First-principles data

Formula; Space group; System; Method; Remark; Result
polar o-HfO2 with 6.25% of the cations replaced by La and 1.56% of the O sites left vacant as compensation; -; 0 GPa, Hf30La2O63 quasirandom supercell, single configuration; PBEsol; not checked against measurements; "bulk modulus (Voigt–Reuss–Hill average) 203 GPa; Hill average of the shear modulus, μH 101 GPa"
alpha-quartz SiO2; P3221; O vacancy, charge -1, spin 1/2, about C1 symmetry, nucleus: O with 2 Si at 1.60 to 1.61 Å, 3.79 Å from the atom with the most spin; DD-PBE0 on HSE06 geometries; a lower, rearranged state exists; "a_iso(¹⁷O) -8.38 MHz; anisotropic ¹⁷O hyperfine coupling constant b (A∥ = a + 2b) -0.77 MHz; e²qQ/h for ¹⁷O -5.65 MHz; net spin within the atom's Voronoi cell 0.021 electrons"
Mo (110), bare; -; "reaction C2H5S* → C2H5* + S* at a full inhibitor layer of diethyl sulfide (bound by Et2S → C2H5S* + C2H5*; 2.6 per nm²), 1.54 nm² supercell"; transition-state theory on rev-vdW-DF2//r2SCAN+rVV10; "r2SCAN+rVV10 missed its lab check on layers' densities and losses; other bonds change too; the products may lie far above their lowest places; the reference surface relaxed to a lower form"; lg(k_rev/s⁻¹), T = 250 °C 5.0
the gas-phase reaction SnH3(SiH3) → SnH2 + SiH4; -; -; transition-state theory on ωB97M(2)//PBE0-D3(BJ); not checked against measurements; "log10 of the high-pressure-limit rate constant in s⁻¹ at 200 °C -3.1; log10 of the high-pressure-limit rate constant in s⁻¹ at 300 °C -0.2; log10 of the high-pressure-limit rate constant in s⁻¹ at 400 °C 1.8"